[GGA-PBEsol] InAlO3 (space group R32): elastic constant C33 = 293.7 GPa, elastic constant C44 = 83.01 GPa, Poisson's ratio (Hill average) = 0.305, longitudinal speed of sound in a polycrystal = 7.347 km/s, transverse speed of sound in a polycrystal = 3.892 km/s, elastic Debye temperature = 589.7 K
[GGA-PBEsol] wurtzite tin carbide: elastic constant C33 = 302.0 GPa, elastic constant C44 = 75.47 GPa
[GGA-PBE] YIn2N3 (space group P-3m1, trigonal): elastic constant C33 = 292.5 GPa, elastic constant C44 = 70.95 GPa, Poisson's ratio (Hill average) = 0.271, longitudinal speed of sound in a polycrystal = 6.051 km/s, transverse speed of sound in a polycrystal = 3.391 km/s, elastic Debye temperature = 470.8 K
[DFT-LDA] wurtzite zinc oxide (space group P6_3mc, hexagonal): elastic constant C33 = 238.8 GPa, elastic constant C44 = 36.61 GPa; vs experiment: C33 210.9 GPa (single crystal), C44 42.5 GPa (hexagonal, single crystal, 293 K)
[optB88-vdW] KCuF2 (space group P4/mmm): elastic constant C33 = 100.5 GPa, elastic constant C44 = 13.99 GPa, Poisson's ratio (Hill average) = 0.375
[PBE+D3(BJ)] InBPAs (space group R3m, rhombohedral): elastic constant C33 = 213.9 GPa, elastic constant C44 = 40.34 GPa, Poisson's ratio (Hill average) = 0.259, Vickers hardness (empirical estimate) = 6.909 GPa, longitudinal speed of sound in a polycrystal = 5.358 km/s, transverse speed of sound in a polycrystal = 3.054 km/s
[RPBE] SiGe (space group P-6m2, hexagonal): elastic constant C33 = 162.3 GPa, elastic constant C44 = 45.03 GPa, Poisson's ratio (Hill average) = 0.201, Vickers hardness (empirical estimate) = 7.908 GPa, longitudinal speed of sound in a polycrystal = 6.141 km/s, transverse speed of sound in a polycrystal = 3.758 km/s
[DFT-LDA] α-MgCl2 (space group R-3m): elastic constant C33 = 34.34 GPa, elastic constant C44 = 8.21 GPa, Poisson's ratio (Hill average) = 0.274
[GGA-PBEsol] Ge7C (space group P3m1, trigonal): elastic constant C33 = 189.0 GPa, elastic constant C44 = 45.25 GPa
[rev-vdW-DF2] SnBrI (space group P3m1, trigonal), in the PbBrI lattice: elastic constant C33 = 13.29 GPa, elastic constant C44 = 5.77 GPa
[vdW-DF2] CaY6Li (space group P-6m2, hexagonal): elastic constant C33 = 61.49 GPa, elastic constant C44 = 9.40 GPa
[r²SCAN+D3(BJ)-ATM] Ba2AlNbO6 (barium aluminum niobate) (space group P4/mmm, tetragonal): elastic constant C33 = 248.1 GPa, elastic constant C44 = 130.9 GPa, Poisson's ratio (Hill average) = 0.228, longitudinal speed of sound in a polycrystal = 7.161 km/s, transverse speed of sound in a polycrystal = 4.248 km/s, elastic Debye temperature = 599.0 K
[PBE+D3(BJ)] wurtzite AlP (space group P63mc): elastic constant C33 = 178.4 GPa, elastic constant C44 = 38.44 GPa, Poisson's ratio (Hill average) = 0.271, Vickers hardness (empirical estimate) = 7.114 GPa, longitudinal speed of sound in a polycrystal = 7.949 km/s, transverse speed of sound in a polycrystal = 4.456 km/s; vs experiment: AlP (zincblende, F-43m): Vickers hardness 9.4 GPa
[r2SCAN meta-GGA] Na3BiO4 (space group I-42m, tetragonal): elastic constant C33 = 53.92 GPa, elastic constant C44 = 25.00 GPa, Poisson's ratio (Hill average) = 0.363, longitudinal speed of sound in a polycrystal = 3.902 km/s, transverse speed of sound in a polycrystal = 1.811 km/s, elastic Debye temperature = 237.0 K
[r2SCAN meta-GGA] InAlPSb (space group R3m, rhombohedral), pressure: 3 GPa: elastic constant C33 = 134.4 GPa, elastic constant C44 = 27.76 GPa, Poisson's ratio (Hill average) = 0.305, longitudinal speed of sound in a polycrystal = 5.017 km/s, transverse speed of sound in a polycrystal = 2.656 km/s, elastic Debye temperature = 297.3 K
[r2SCAN meta-GGA] KSnP (space group P6_3mc, hexagonal), in the KSnAs lattice: elastic constant C33 = 36.48 GPa, elastic constant C44 = 14.94 GPa, Poisson's ratio (Hill average) = 0.195, longitudinal speed of sound in a polycrystal = 3.733 km/s, transverse speed of sound in a polycrystal = 2.297 km/s, elastic Debye temperature = 238.5 K